Calculated properties

With vdW-DF-cx, we obtain for Cs₂Au₂Te₅Se (space group C2, no. 5) (remark: doubtful: it includes the strain energy of another functional's geometry) an enthalpy of mixing ΔH_mix from the C2/c end members CsAuSe₃ and CsAuTe₃ of 4.458 meV/atom.